Simulation summary

We ran r2SCAN+rVV10 on hexagonal Y₂Co₃Ge (P6₃/mmc, #194) and found that its density of states N(E) averaged over approximately E_F ± 0.4 eV is 1.115 states/eV per atom.

When Pt6Ge3Si (C2/m) is calculated with r2SCAN, the density of states N(E) averaged over approximately E_F ± 0.4 eV is 0.341 states/eV per atom.